{"compound": "orthorhombic Dy₆TlSi₂", "space_group": "Immm", "method": "r2SCAN, with independent particles", "film extinction coefficient at 193 nm": 2.02, "Re(ñ) of the film at 193 nm": 1.32}
{"compound": "monoclinic Sc₂GeO₅", "space_group": "C2/c", "method": "r2SCAN with the gap of HSE06, with independent particles", "film extinction coefficient at 193 nm": 0.04, "Re(ñ) of the film at 193 nm": 2.44}